First-principles data

hexagonal GeSb2Te4 in R-3m by r2SCAN+rVV10 -> calculated VBM–CBM gap 0.36 eV
rhombohedral As2FeAlO6 in R3m by HSE -> magnetic moment 0.50 μB per atom